Computed values

According to HSE, cubic CmNi2 in Fd-3m has a density of states within about 0.2 eV of the Fermi energy of 0.248 states/eV per atom and a largest on-site spin moment of 6.816 μ_B.
According to r²SCAN, orthorhombic ScInN2 in Cmmm has a bulk modulus of 198 GPa.